Calculations on ZnHg2SSe2 (No. 36) with Stillinger-Weber (force field) yield a volume of 25.2 Å³/atom.

Calculations on a neutral Rh vacancy in CrFe4Rh (F-43m) (24-atom cell, from the pure elements) with rSCAN (remark: doubtful: it includes the strain energy of another functional's geometry) yield a formation energy of 4.32 eV.

With PBEsol, we obtain for Sc2Nb2Fe2SiGe3 (Cm) a density of states within about 0.4 eV of the Fermi level of 0.722 states/eV per atom and an energy of mixing from ScNbFeSi2 and ScNbFeGe2 in the C2/m structure of -27.56 meV/atom.

With HSE06, we obtain for Ba at the Sr position in SrGa2Te4 (No. 66) (1 out of 4) a substitution energy of -0.41 eV.

Calculations on Hf2Ti2N (Cmmm) with HSE06 yield a density of states within about 0.4 eV of the Fermi level of 0.435 states/eV per atom.

Calculations on Pt at the Mg position in beta-magnesium silicide (1 out of 16) with r2SCAN+SOC (remark: doubtful: it includes the strain energy of another functional's geometry) yield a substitution energy of 0.20 eV.

Calculations on AuAg4 (No. 139) with LDA yield a density of states within about 0.2 eV of the Fermi level of 0.246 states/eV per atom.

With HSE06, we obtain for the (0001) surface of Ta3Se4 (P63/m) (8.5 Å film) a density of states within about 0.2 eV of the Fermi level of 0.438 states/eV per atom.